KGdSe2 (R-3m) was studied in HSE06, where its largest on-site spin moment equals 6.872 μ_B.
the Ta-Cu-Ni compound Ta₂Cu₃Ni₃ (P-6m2) was studied in MACE-MPA-0 (machine-learned potential), where its average volume per atom equals 12.9 Å³ per atom.